ilmenite-type SnMgO3 (R-3) by r2SCAN meta-GGA -> atomic volume 11 Å^3/atom
Ni4Fe3Mn (P2/m), +0.75% equibiaxial strain in (001) by DFT (PBEsol) -> magnetization M 1.5 μ_B/atom
GaIn4PSb4 (Cm), +2% biaxial strain parallel to (010), zero out-of-plane strain by r2SCAN meta-GGA -> calculated band-gap energy 0.0 eV
Ni2CoRu2Si10 (R3m), external pressure of 8 GPa by r2SCAN meta-GGA -> calculated band-gap energy 0.0 eV